DFT results

When CaAuAl (Pnma, #62) is calculated with r2SCAN meta-GGA, the resistivity × MFP, worst axis is 28.1 ×10⁻¹⁶ Ω m². When TaV3Ga2C2 (P3m1, #156) is calculated with r2SCAN meta-GGA, the resistivity × MFP, worst axis is 28.2 ×10⁻¹⁶ Ω m² and the spin polarization of the current is -2 %.